Within HSE06 on r2SCAN geometries, an O atom (bonded to 1 In, 1 Ga and 1 Zn; 3.57 Å from the defect) at an O vacancy holding two H (charge 0; as two H on metals; the missing O was bonded to 2 In and 2 Zn; nearest metals In at 2.0 Å, Zn at 2.2 Å, In at 2.3 Å, Zn at 2.5 Å and Zn at 3.5 Å) in amorphous InGaZnO4 of low density (5.53 g/cm³) (remark: such values missed their lab check; a learned potential made the glass) is found to have a quadrupole coupling C_Q of ¹⁷O of 4.32 MHz.